Simulation summary

crystal	system	functional	remark	result
a-InGaZnO4 at a low density of 4.75 g/cm³	Ga atom (neighbours O at 1.81, 1.82 and 1.84 Å; nearest metal In at 3.03 Å; 2.0 Å from the defect) at an O vacancy (charge +1; the missing O was bonded to 2 In and 1 Ga; nearest metals In at 1.8 Å, Ga at 2.0 Å, Zn at 3.0 Å, In at 3.1 Å and Ga at 3.4 Å)	DFT (r2SCAN)	a learned potential made the glass; this form is never the stable one in HSE06	s-projected atomic spin population (PAW sphere) 0.039 electrons; on-site p spin magnetisation within the PAW radius 0.073 electrons; atomic d spin population ρd within the PAW radius 0.014 electrons
dissociation of adsorbed CCHCHCHC to adsorbed CHCHCHC and C on the Ru/Si termination of CsCl-type RuSi(110)	-	optB88-vdW//rev-vdW-DF2	not checked against measurements	surface reaction energy ΔE, each adsorbate in its own cell 0.78 eV
O_i in amorphous In2O3	site that at defect charge 0 hosts a peroxo group, with three O–In bonds of 2.21, 2.45 and 2.57 Å from one O and two of 2.18 and 2.23 Å from the other	DFT (r2SCAN)	a learned potential made the glass; not checked against measurements, and a related check on crystals missed; a single hole may be bound too weakly; one site in one model; a lower form of another sort isn't counted	U_eff -0.79 eV
S at the coincidence interface of Cu(111) with N-terminated wurtzite AlN(000-1)	one solute atom per 0.72 nm², matched at 13:9 surface cells, rotated by 13.9°, AlN strained by -2.2% and -2.2%	DFT (PBEsol)	not checked against measurements; an idealized interface, with no sites tried inside the AlN	solute binding energy at the most stable site relative to a substitutional site in bulk Cu, negative if bound -0.73 eV
bare tetragonal W2N(001), of the β-Mo2N type	-	rev-vdW-DF2	the surface is metastable, as it has a lower form	d-band centre of top-layer W with respect to EF -0.22 eV
(0001)-oriented α-Al2O3 with its surface hydroxylated to 15.3 bridging OH per nm²	Si atom (in Cl3Si; bonded to 3 Cl, and to O of the surface) of the adsorbed product of the step O-H* + SiCl4 → O-SiCl3* + HCl, adsorbed at an areal density of 0.73/nm²	PBEsol ΔSCF on r²SCAN+rVV10 geometries	its lab check passed, but had no case like this; the product may have lower forms	Si 2p3/2 XPS peak position on a binding-energy scale zeroed at the adsorbate-free surface's vacuum level and calibrated with one measured line 107.55 eV
SiF3N(CH3)2(ads) → SiF2N(CH3)2(ads) + F(ads) on NiSi(111) with mixed Ni/Si termination	-	rev-vdW-DF2	this method missed its lab check; the saddle is mainly another motion than the bond's breaking	barrier height from the adsorbed reactant to the transition state 0.47 eV; apparent activation energy relative to the gas-phase reactant -0.20 eV
the gas-phase dissociative electron attachment e⁻ + Ir(hfac)(CO)2 → Ir(hfac)(CO)⁻ + CO	hfac: hexafluoroacetylacetonato	r²SCAN-D4//ωB97X-D3(BJ)	not checked against measurements	thermodynamic threshold energy at 0 K 0.67 eV